DFT results

Heusler Ru$_2$TiSn; DFT-r2SCAN; theoretical electronic band gap 0.14 eV
F6 Li1 Ni1 Sr1 (Cc); r2SCAN+U; theoretical electronic band gap 1.29 eV